First-principles data

CoFeB2 (#31), (100) slab, slab thickness = 7.5 Å / DFT (PBE) / N(E) within ~0.2 eV of EF: 0.606 states/eV per atom / spin polarization near EF: -50.09 % / largest atomic spin magnetic moment: 1.935 Bohr magnetons
AlGaNP (#156), (11-20) slab, slab thickness = 8.6 Å / DFT (LDA) / average nearest-neighbor distance ⟨dNN⟩: 2.016 angstrom / z_max − z_min of the slab's atomic positions: 8.172 angstrom / closest atom–atom distance: 1.766 angstrom
GaInSc4Y2N8 (#6) / DFT (PBE) (remark: doubtful: it includes the strain energy of another functional's geometry) / mixing energy relative to YSc2InN4 and YSc2GaN4 in the R3m structure: 8.818 meV atom⁻¹
gallium(III) antimonide (GaSb), neutral Ga antisite on the Sb site (Ga_{Sb}), Sb-rich limit, 32-atom supercell / MACE-MPA-0 (machine-learned potential) / E_f: 1.1 eV